| compound | symmetry | system | theory | result |
|---|---|---|---|---|
| AgCu | No. 51 | - | MACE-MPA-0 (machine-learned potential) | frequency of the lowest Γ-point optical mode (negative values denote imaginary frequencies) 72.31 cm^-1 |
| W2S3Te | - | two-dimensional crystal | GW (G0W0 from r2SCAN) | theoretical minimum vertical band gap 2.487 eV |
| InPbIO6 | P312 | - | r2SCAN+rVV10 | V/N 14.6 Å³ per atom |
| Sr3Mg2Ag2P4 | P-3m1 | - | TASK | CBM effective mass 0.47 m0 |